Calculated properties

crystal  space group  system  method  remark  specific surface energy [J/m2]  experimental value
orthorhombic ordered CdSe0.5Te0.5  #31  (100)-oriented surface, d_slab = 4.4 Å  r2SCAN  -  0.24  -
monoclinic NiZnS4  #14  (010)-oriented surface, d_slab = 11.4 Å  MACE-MPA-0 (machine-learned potential)  -  0.23  -
Co2HfSi2  I4/mmm  (100) surface, 3.7 Å film  PET-OMat-S (machine-learned potential)  -  2.25  -
monoclinic Mo4Re  #12  (100)-oriented surface, d_slab = 12.7 Å  optB88-vdW  doubtful: it includes the strain energy of another functional's geometry  3.21  -
hexagonal Ga3NO3  #176  (0001)-oriented surface, d_slab = 7.8 Å  PBEsol  -  1.17  -
L11 CoPt  R-3m  (11-20) surface, 6.8 Å film  MEAM (force field)  -  2.30  -
zinc-blende InP  F-43m  (110) surface, 16.6 Å film  PBE  doubtful: it includes the strain energy of another functional's geometry  0.58  surface energy = 0.86 J/m² (single crystal, (110) face, indentation bend fracture)
monoclinic TaVO5  #11  (010)-oriented surface, d_slab = 5.6 Å  r2SCAN  -  0.61  -
TiTaSi4  P2/c  (001) surface, 6.2 Å film  PBEsol  -  2.75  -
SiC  Pmma  (100) surface, 4.5 Å film  non-SCC DFTB (tight binding)  -  1.63  SiC (hexagonal, P63mc): mean surface energy = 3 J/m²
Cr3Si  Fm-3m  (110) surface, 4.0 Å film  PBE  doubtful: it includes the strain energy of another functional's geometry  2.35  -
orthorhombic TaNbO5  #31  (100)-oriented surface, d_slab = 7.7 Å  revTPSS  doubtful: it includes the strain energy of another functional's geometry  0.58  -
trigonal Li5In4  #164  (11-20)-oriented surface, d_slab = 7.1 Å  PET-OMAD-S (machine-learned potential)  -  0.61  -
MgGaN  P4/nmm  (100) surface, 7.9 Å film  SevenNet-l3i5 (machine-learned potential)  -  0.80  -
EuGe2-type CaSi2  #164  (11-20)-oriented surface, d_slab = 5.8 Å  PBEsol  -  0.91  -
monoclinic W4Re  #12  (100)-oriented surface, d_slab = 6.5 Å  EAM (force field)  -  2.93  -
4H-Ag  -  (0001)-oriented surface, d_slab = 16.5 Å  CHGNet 0.3.0 (machine-learned potential)  -  0.48  Ag (Fm-3m): mean surface energy = 1.14 J/m²
orthorhombic InGaAlAs3  #44  (010)-oriented surface, d_slab = 6.2 Å  MACE-MPA-0 (machine-learned potential)  -  0.55  -
hexagonal WCr2P3  #187  (11-20)-oriented surface, d_slab = 7.8 Å  PBE  doubtful: it includes the strain energy of another functional's geometry  2.46  -
tetragonal GaSb  #119  (100)-oriented surface, d_slab = 13.6 Å  PBE  -  0.39  -
zinc-blende TiC  #216  (110)-oriented surface, d_slab = 11.7 Å  PBE  -  1.88  TiC (Fm-3m): mean surface energy = 1.19 J/m² (face)
orthorhombic CsRbSiBrI5  #44  (010)-oriented surface, d_slab = 15.9 Å  LDA  doubtful: it includes the strain energy of another functional's geometry  0.14  -
rock-salt TaC  -  (001)-oriented surface, d_slab = 11.1 Å  CHGNet 0.3.0 (machine-learned potential)  -  0.65  TaC (phase not stated): mean surface energy = 1.29 J/m² (1373 K)
rutile-type SiO2  -  (110)-oriented surface, d_slab = 8.9 Å  PET-MAD-S 1.6 (machine-learned potential)  -  1.48  SiO2 (amorphous): mean surface energy = 0.259 J/m² (296 K, surface enthalpy, dried precipitated silica gel, heat of solution calorimetry)
tetragonal Ca4AsSbO  #107  (100)-oriented surface, d_slab = 9.1 Å  SevenNet-0+D3(BJ) (machine-learned potential)  -  0.89  -
MoP  P-6m2  (11-20) surface, 6.5 Å film  SevenNet-0 (machine-learned potential)  -  1.52  -
Pd  Fm-3m  (001) surface, 7.8 Å film  SevenNet-0 (machine-learned potential)  -  1.27  Pd (fcc, Fm-3m): mean surface energy = 2.1 J/m²
monoclinic ordered In0.4Ga0.6As  #5  (100)-oriented surface, d_slab = 13.9 Å  PET-OMat-S (machine-learned potential)  -  0.69  -
Nb2AsP  Imm2  (010) surface, 5.1 Å film  WC  doubtful: it includes the strain energy of another functional's geometry  2.72  -
ZnGeN2  P21/c  (010) surface, 9.6 Å film  PBEsol  -  1.41  -
monoclinic Ta2W2Mo3  #12  (110)-oriented surface, d_slab = 13.1 Å  PET-OMAD-S (machine-learned potential)  -  3.38  -
SnSiO4  P21  (100) surface, 9.3 Å film  rSCAN  doubtful: it includes the strain energy of another functional's geometry  0.40  -